Computed values

Q: What does PBEsol give for δ3-MoN (-0.75% isotropic strain within the (0001) plane)?
A: The density of states within about 0.4 eV of the Fermi level is 0.411 states/eV per atom, the energy relative to the unstrained cell is 2.714 meV/atom and the mean in-plane stress, positive in tension is -5.032 GPa.

Q: What does SCAN give for MoTiTe4 (P21/m) (+1.5% isotropic strain within the (001) plane)?
A: The density of states within about 0.4 eV of the Fermi level is 0.390 states/eV per atom.

Task: estimate the vdW-DF2 result for Sc8P3I3 (C2/m) (uniaxial strain ∥ [001]: -1.5%).
Answer: density of states within about 0.4 eV of the Fermi level 0.828 states/eV per atom

Q: What does LDA give for NbGe2 (Pnma)?
A: The density of states within about 0.4 eV of the Fermi level is 0.554 states/eV per atom.